We ran r²SCAN+rVV10 on the reaction H* + H* → H2(g) (recombinative desorption) at two bonded surface atoms (Ga-H and P-H) on GaAs (110) surface, otherwise clean (1.35 nm² cell) and found that its q_Bader of the reacting P atom at the TS is -0.73 e and its q_Bader of the reacting Ga atom at the TS is 0.82 e.